We ran PBE on the (11-20) surface of AgCuCl2 in P3m1, No. 156 (7.9 Å film) and found that its conduction band minimum below the vacuum level is 4.08 eV.

We ran LDA on a two-dimensional crystal of ordered Sb2Se1.5Te1.5 in Cm, No. 8 (1 layer) (remark: doubtful) and found that its conduction band minimum below the vacuum level is 4.81 eV.

We ran PBE on the (010) surface of brookite TiO2 in Pbca (4.6 Å film) and found that its conduction band minimum below the vacuum level is 4.72 eV. Experiment gives TiO2 (phase not stated) an electron affinity of 3.9 eV.

We ran LDA on a sheet of Sn3ZnO4 in Pmm2 (1 layer) (remark: doubtful: it relaxed to a cell whose proportions differ from the given one's by over 8%) and found that its conduction band minimum below the vacuum level is 2.31 eV.

When the (100) surface of potassium tetrachloroaurate in I4/mcm, No. 140 (7.1 Å film) is calculated with LDA, the conduction band minimum below the vacuum level is 5.53 eV.

When the (11-20) surface of In3AlP4 in P3m1 (6.1 Å film) is calculated with HSE06@PBE, the conduction band minimum below the vacuum level is 4.09 eV.

When the (100) surface of ordered AlSe0.5S0.5 in Pmn21, No. 31 (3.7 Å film) is calculated with LDA, the conduction band minimum below the vacuum level is 3.68 eV.

When the (010) surface of Cd2SnO4 in Pbam (14.9 Å film) is calculated with PBEsol, the conduction band minimum below the vacuum level is 5.37 eV.

We ran r²SCAN on a substitutional antimony impurity at the sulfur site (SbS) (3-fold site) in a sheet of bismuth sulfide (1 in 18) (remark: doubtful) and found that its conduction band minimum below the vacuum level is 4.88 eV.

We ran PBE0@PBE on a neutral germanium-site vacancy (VGe) in a sheet of GeSb2S4 (28-atom cell) (remark: doubtful) and found that its conduction band minimum below the vacuum level is 5.12 eV.

When the (11-20) surface of NaNCO in R3m, No. 160 (5.2 Å film) is calculated with LDA, the conduction band minimum below the vacuum level is 1.78 eV.

When a two-dimensional crystal of SnPt2S3Se3 in Cm, No. 8 (1 layer) is calculated with HSE06@PBE (remark: doubtful), the conduction band minimum below the vacuum level is 4.31 eV.

When the (0001) surface of alpha-quartz germanium dioxide (7.6 Å film) is calculated with TPSS, the conduction band minimum below the vacuum level is 5.14 eV.

When the (11-20) surface of InGaAlAs3 in P3m1, No. 156 (8.2 Å film) is calculated with HSE06@PBE, the conduction band minimum below the vacuum level is 3.76 eV.

We ran rev-vdW-DF2 on a two-dimensional crystal of BiSbSe3 in R3m, No. 160 (2 layers) (remark: doubtful) and found that its conduction band minimum below the vacuum level is 5.24 eV.

We ran vdW-DF-cx on the (100) surface of t-hafnium oxide (7.1 Å film) and found that its conduction band minimum below the vacuum level is 2.03 eV. Experimentally, HfO2 (phase not stated) has an electron affinity of 2.7 eV.

When the (010) surface of GeZrO4 in P21/m, No. 11 (7.4 Å film) is calculated with PBE, the conduction band minimum below the vacuum level is 3.76 eV.

When the (110) surface of sphalerite-type cadmium telluride (9.4 Å film) is calculated with PBE0@PBE, the conduction band minimum below the vacuum level is 3.43 eV. Measurements on CdTe (zinc blende, F-43m) find an electron affinity of 4.28 eV (300 K).

We ran RPBE on the (001) surface of CdSb4 in P21/c (4.5 Å film) and found that its conduction band minimum below the vacuum level is 3.42 eV.

When the (100) surface of CsAuBr3 perovskite in I4/mmm, No. 139 (4.0 Å film) is calculated with revTPSS, the conduction band minimum below the vacuum level is 5.09 eV.

We ran r²SCAN+D3(BJ) on a two-dimensional crystal of Cd2PCl in P3m1, No. 156 (1 layer) (remark: doubtful) and found that its conduction band minimum below the vacuum level is 4.25 eV.

When the (11-20) surface of ferroelectric lithium niobate (5.2 Å film) is calculated with PBE, the conduction band minimum below the vacuum level is 3.33 eV. As measured, LiNbO3 (R3c) has an electron affinity of 1.5 eV.

When a (0001) film of In2O3 (about 10 Å thick, with Y for the outermost In) is calculated with PBEsol, the conduction band minimum below the vacuum level is 1.91 eV.

We ran r²SCAN on the (11-20) surface of LiMgH3 in R3c, No. 161 (9.9 Å film) and found that its conduction band minimum below the vacuum level is 2.15 eV.

We ran PW91 on the (11-20) surface of ordered In0.2Ga0.2Al0.6As in R3m, No. 160 (4.1 Å film) and found that its conduction band minimum below the vacuum level is 3.51 eV.

We ran r²SCAN on the (11-20) surface of InAl2As3 in P3m1 (8.2 Å film) and found that its conduction band minimum below the vacuum level is 3.97 eV.

When a two-dimensional crystal of AlB3P4 in C2/m, No. 12 (1 layer) is calculated with r²SCAN, the conduction band minimum below the vacuum level is 4.87 eV.

We ran PBEsol on the (010) surface of Li4AlTaO6 in Amm2 (15.5 Å film) and found that its conduction band minimum below the vacuum level is 1.93 eV.

When the (110) surface of B3 zinc oxide (9.8 Å film) is calculated with HSE06@PBE, the conduction band minimum below the vacuum level is 4.81 eV. In the lab, ZnO (P63mc) shows an electron affinity of 4.5 eV.

When the (11-20) surface of GaAlO3 in R3m (7.7 Å film) is calculated with TPSS, the conduction band minimum below the vacuum level is 4.42 eV.

We ran PBE+D3(BJ) on a sheet of TlGaSSe (remark: doubtful) and found that its conduction band minimum below the vacuum level is 4.85 eV.

When the (010) surface of Cd2ZnS2Se in Imm2 (6.2 Å film) is calculated with PW91, the conduction band minimum below the vacuum level is 4.18 eV.